With r2SCAN meta-GGA, we obtain for LaTaO4 (lanthanum orthotantalate) (space group P2/c) (-1% [001] uniaxial strain) an a-axis length of 5.335 angstrom, a unit cell dimension b of 5.745 angstrom, a unit-cell edge length c of 5.425 angstrom, a crystallographic density D_x of 7.716 g/cm3, an average distance from each atom to its closest neighbor of 2.001 angstrom and a minimum first-shell coordination distance d_min of Ta of 1.869 angstrom.
With DFT (PBEsol), we obtain for cubic lead hafnium oxide (space group Pm-3m) (starting from the Pm-3m structure) an a-axis length of 4.107 angstrom, a crystallographic density D_x of 10.39 g/cm3, an average distance from each atom to its closest neighbor of 2.224 angstrom and a d_min(Pb–any atom) of 2.904 angstrom.
Calculations on Ag2TaNbO6 (space group R3) (+3% biaxial strain in the (0001) plane) with DFT (PBEsol) yield an a-axis length of 5.644 angstrom, a unit-cell edge length c of 13.38 angstrom, a crystallographic density D_x of 7.903 g/cm3, an average distance from each atom to its closest neighbor of 2.040 angstrom, a minimum first-shell coordination distance d_min of Nb of 1.927 angstrom and a first-shell Nb bond distance (max.) of 2.088 angstrom.
With DFT (PBE), we obtain for Al2PBr (space group R-3m) (P = 1.5 GPa) an a-axis length of 3.748 angstrom, a unit-cell edge length c of 19.86 angstrom, a crystallographic density D_x of 3.398 g/cm3, an average distance from each atom to its closest neighbor of 2.630 angstrom, a minimum first-shell coordination distance d_min of Al of 2.521 angstrom and a first-shell Al bond distance (max.) of 2.521 angstrom.
Calculations on Cs2Ge2Cl3Br3 (space group P-4m2) with DFT (PBE) yield an a-axis length of 5.491 angstrom, a unit-cell edge length c of 10.95 angstrom, a crystallographic density D_x of 3.809 g/cm3, an average distance from each atom to its closest neighbor of 2.945 angstrom, a minimum first-shell coordination distance d_min of Cs of 3.815 angstrom and a first-shell Cs bond distance (max.) of 3.940 angstrom.
With DFT (PBE), we obtain for BaTi2O5 (space group C2/m) (-1.5% biaxial strain in the (001) plane) an a-axis length of 16.78 angstrom, a unit cell dimension b of 3.847 angstrom, a unit-cell edge length c of 9.868 angstrom, a crystallographic density D_x of 5.016 g/cm3, an average distance from each atom to its closest neighbor of 1.977 angstrom and a minimum first-shell coordination distance d_min of O of 1.739 angstrom. In experiments on unstrained BaTi2O5 (monoclinic, C2), the density is 5.2 g/cm³ (single crystal).
Calculations on ZrSi3O8 (space group P-4m2) (under biaxial strain of +3% in the (001) plane) with DFT (PBEsol) yield an a-axis length of 5.641 angstrom, a unit-cell edge length c of 7.666 angstrom, a crystallographic density D_x of 2.066 g/cm3, an average distance from each atom to its closest neighbor of 1.654 angstrom, a minimum first-shell coordination distance d_min of O of 1.619 angstrom and a first-shell O bond distance (max.) of 1.641 angstrom.
Calculations on PdPtTe2 (space group P-3m1) (at 3 GPa) with DFT (PBEsol) yield an a-axis length of 4.172 angstrom, a unit-cell edge length c of 5.561 angstrom, a crystallographic density D_x of 11.03 g/cm3, an average distance from each atom to its closest neighbor of 2.770 angstrom, a minimum first-shell coordination distance d_min of Pd of 2.780 angstrom and a first-shell Pd bond distance (max.) of 2.796 angstrom.
Calculations on Na2LiF3 (space group P-3m1) (under biaxial strain of +1% in the (0001) plane) with DFT (PBE) yield an a-axis length of 3.203 angstrom, a unit-cell edge length c of 7.801 angstrom, a crystallographic density D_x of 2.634 g/cm3, an average distance from each atom to its closest neighbor of 2.238 angstrom, a minimum first-shell coordination distance d_min of F of 2.164 angstrom and a first-shell F bond distance (max.) of 2.312 angstrom.
Calculations on ordered GeTe0.75Se0.25 (space group R3m) with DFT (PBEsol) yield an a-axis length of 8.229 angstrom, a unit-cell edge length c of 10.41 angstrom, a crystallographic density D_x of 6.138 g/cm3 and an average distance from each atom to its closest neighbor of 2.727 angstrom.
Calculations on VCrMo2N4 (space group P-3m1) (-2.4% biaxial strain in the (0001) plane) with DFT (PBE) (remark: doubtful) yield an a-axis length of 2.738 angstrom, a unit-cell edge length c of 11.02 angstrom, a crystallographic density D_x of 8.143 g/cm3, an average distance from each atom to its closest neighbor of 2.066 angstrom, a minimum first-shell coordination distance d_min of N of 2.026 angstrom and a first-shell N bond distance (max.) of 2.164 angstrom.
Calculations on Ba2SrTi3O9 (space group Amm2) (-1.5% biaxial strain in the (001) plane) with DFT (PBEsol) yield an a-axis length of 3.876 angstrom, a unit cell dimension b of 5.523 angstrom, a unit-cell edge length c of 17.00 angstrom, a crystallographic density D_x of 5.930 g/cm3, an average distance from each atom to its closest neighbor of 2.063 angstrom and a minimum first-shell coordination distance d_min of O of 1.872 angstrom.